First-principles data

crystal & symmetry & method & E_f [eV atom⁻¹] \\
\hline
Cs2TeI6 & Fm-3m & DFT (PBE) & -0.83 \\
TiMo & Pm-3m & DFT (PBE) & -0.03 \\